First-principles data

In3Te4 (R-3m) by r²SCAN, for the best-conducting or the mean polarisation (remark: above a zero of ε1 at 0.91 eV that is too damped to count) => lowest plasmon energy (best-conducting or mean polarization) 14.53 eV
strontium dioxide (SrO2) (Immm) by r²SCAN => formation energy per atom -2.08 eV/atom; vs experiment: SrO2 (I4/mmm): formation enthalpy = -641.42 kJ/mol, or -2.216 eV/atom (298 K)
ZnHfN2 (P3m1), temperature: 300, grain: 2 by HSE => lattice thermal conductivity along the c axis at 300 K (BTE, HSE06) 9.11 W m⁻¹ K⁻¹
Rh3CuAl2 (P4/mmm), (103) surface by r²SCAN => work function 4.85 eV
InSbSe (Pm) by MPB, on r²SCAN+rVV10 with the gap of HSE06 => minimum pitch between two waveguides at 1550 nm 1198 nm
pyrochlore lutetium stannate, temperature: 300 by HSE => phonon thermal conductivity in the direction of highest conductivity at 300 K from HSE06 Boltzmann transport calculations 2.34 W m⁻¹ K⁻¹, average isotopically pure lattice thermal conductivity at 300 K (BTE, HSE06) 2.35 W m⁻¹ K⁻¹, fraction of the scattering of heat-carrying phonons arising from four-phonon (4ph) processes in an HSE06 Boltzmann transport calculation at 300 K 15.0 %, κ-weighted median phonon MFP (HSE06, BTE, 300 K) 21.8 nm, lattice thermal conductivity κa at 300 K (Boltzmann transport, HSE06 hybrid functional) 2.34 W m⁻¹ K⁻¹, HSE06-BTE κl ∥ b at 300 K 2.34 W m⁻¹ K⁻¹
LiSc2O3 (Cmmm) by r²SCAN => formation energy per atom -3.21 eV/atom
Ca2Ga2S5 (Pbca) by r²SCAN, harmonic => minimum optical phonon frequency at q = 0 (r2SCAN, imaginary given as negative) 36 cm-1, max. phonon frequency at q = 0 (r2SCAN, without NAC) 397 cm-1, r2SCAN frequency of the softest cell-doubling mode (imaginary shown as negative) 29 cm-1, softest unstable phonon frequency calculated with the r2SCAN functional (negative, or 0 if there is none) 0 cm-1, highest phonon frequency calculated with r2SCAN 407 cm-1, mode-averaged phonon frequency ω_avg from the r2SCAN meta-GGA 208 cm-1
AlV3O9 (C2/c) by HSE => calculated E_gap 3.90 eV
Ce4As3 (I-43d) by r²SCAN (remark: the magnetic order is undecided) => net spin moment 0.96 Bohr magnetons per atom
Ti3InO (Cmcm) by r²SCAN => formation energy per atom -1.28 eV/atom
LiGe3SbSe5 (R3m) by r²SCAN+rVV10 => theoretical density 5.40 g/cm3, E_compound − E_competing phases 52 meV per atom, cohesive energy of the solid 3.39 eV/atom